Formula & Case & Theory & Remark & Result \\
\hline
reaction SiCH3* → CH3* + Si* on Mo/Si-terminated tetragonal MoSi2(110) & - & RPBE//rev-vdW-DF2 & - & activation energy from the adsorbed reactant 1.28 eV \\
β-Si3N4(0001) with 6.0 NH2 and 6.0 NH per nm² & reaction N-H* + SnMe4 → N-SnMe3* + CH4 (first ligand exchange), 1.50 nm² cell & r²SCAN+rVV10 & this method missed its lab check on barriers & ΔE‡ relative to the adsorbed reactants 1.84 eV; transition-state energy relative to the separated reactants 1.34 eV; backward activation energy from the adsorbed product complex 2.17 eV; overall energy barrier including desorption (largest rise from any state to a subsequent one) 1.84 eV \\